First-principles data

crystal	symmetry	method	V/N [Å³/atom]
PaSi3	#221	GGA-PBEsol	16.9